Simulation summary

Task: estimate the HSE06 result for a (010)-oriented surface of Sr₂PO₃N (#62) (O-terminated, with Sr₂PON beneath, from the bulk band edges).
Answer: ionization potential (IP) 5.62 eV